Computed values

r2SCAN+rVV10 gives La6As3TeSe2 [C2/m] a reflectance (450 nm) of 28 %, a reflectance (550 nm) of 26 %, a reflectance (633 nm) of 18 % and a reflectance (650 nm) of 17 %.
r²SCAN gives Ta4W3Rh [Pmmm] a reflectance (450 nm) of 53 %, a reflectance (550 nm) of 60 %, a reflectance (633 nm) of 64 % and a reflectance (650 nm) of 65 %.
r²SCAN gives Ni3RhPt4 [I4/mmm] a reflectance (450 nm) of 68 %, a reflectance (550 nm) of 71 %, a reflectance (633 nm) of 74 % and a reflectance (650 nm) of 74 %.
r²SCAN gives VFeNiRh [Pmmm] a reflectance (450 nm) of 68 %, a reflectance (550 nm) of 69 %, a reflectance (633 nm) of 67 % and a reflectance (650 nm) of 67 %.